First-principles data

crystal; symmetry; case; functional; remark; defect-induced change in the 4f binding energy of one hafnium atom 2.6 Å from the center of the defect (initial-state model, relative to the perfect crystal) [eV]; defect-induced change in the 4f binding energy of one hafnium atom 2.7 Å from the center of the defect (initial-state model, relative to the perfect crystal) [eV]; defect-induced change in the 4f binding energy of one hafnium atom 2.8 Å from the center of the defect (initial-state model, relative to the perfect crystal) [eV]; initial-state Hf 4f ΔBE referenced to the defect-free host (1 atom, distance to defect center 2.9 Å, algebraic minimum over 2 nonequivalent sites at that distance) [eV]; Hf 4f BE shift vs. defect-free bulk in the initial-state approximation (single atom 2.9 Å from the defect centre, higher-valued of 2 environments at this distance) [eV]; initial-state Hf 4f ΔBE referenced to the defect-free host (1 atom, distance to defect center 3.3 Å, algebraic minimum over 2 nonequivalent sites at that distance) [eV]
monoclinic HfO2; P21/c; interstitial Ta, charge +1; r2SCAN; "such values missed their lab check, which had only other elements; the frozen core may make Hf's shifts 10 to 20% too large"; -0.66; -0.45; 0.03; -0.10; 0.00; 0.20